Simulation summary

K2PdHg2Cl8 (space group C2/m, monoclinic), under biaxial strain of -1.5% in the (100) plane | LDA (remark: doubtful: it relaxed to a cell whose proportions differ from the given one's by over 8%) | effective mass of electrons: 1.57 m0
Rb2LiCrH6 (space group P-3m1, trigonal) | PBEsol | effective mass of electrons: 1.44 m0
SiC (space group P3m1, trigonal), ε_[1-100] = +1%, uniaxial | PBEsol | effective mass of electrons: 0.35 m0; vs observed: unstrained SiC (α, wurtzite, P63mc): electron mass 0.6 m_e
La4Cu4O4SSe3 (space group P4mm, tetragonal) | HSE06 | effective mass of electrons: 0.49 m0
CuAgAl2Te4 (space group Aem2) | vdW-DF3-opt1 (remark: doubtful: the gap is so narrow that the bands may be inverted) | effective mass of electrons: 0.09 m0
POF (space group P21, monoclinic) | LDA | effective mass of electrons: 1.01 m0
ZnNi2Br6 (space group P-31m, trigonal) | HSE06 (remark: doubtful) | effective mass of electrons: 1.81 m0
C17H22B10 (space group P-1), at 0.5 GPa | HSE06+D3 | effective mass of electrons: 4.50 m0